ScInN₂ in P2/m by PBEsol => volume 11.9 Å³ per atom
Co3NiSi8 in Pm-3m, neutral Si vacancy, 24-atom cell, from the pure elements by LDA => formation energy 2.75 eV
Na₂HCl in R3̄m, Te_{Cl} defect, -0.8% (0001) biaxial strain ({111} of the parent cubic lattice), 1 out of 7 replaced by SCAN => net spin moment of the cell 1 μB, largest spin moment on one atom 0.353 μB
Hf₃ZrSe₅Te₃ in Pm, P_{Se} defect (site 2 of 5), substitution level 1/10 by PBE (remark: doubtful: it includes the strain energy of another functional's geometry) => substitution energy 1.47 eV
CeLaTeI₂ in R3m, sheet, 2-layer by PBE+D3(BJ) => mean distance to the nearest neighbour 3.166 Å, height between the outermost atoms 18.66 Å, mean spacing of the layers 10.96 Å
Ge₇Si₃ in R3m, V_{Ge}× defect (site 7 of 7), 30-site supercell, μ_Si at the Si-rich limit by PET-MAD-S 1.6 (machine-learned potential) => formation energy 2.69 eV
TaPt3S2Se6 in Pm, neutral Pt vacancy (next to 2 S, 4 Se and 2 Ta), 36-atom cell by optB88-vdW => density of states within about 0.4 eV of the Fermi level 0.266 states/eV per atom
Fe₃Ni₂, (0001) film, approx. thickness: 8 Å, orientation: {111} (parent cubic basis), substitution: Mo for outermost Fe by PBE (remark: doubtful) => net magnetic moment 0.76 μB per atom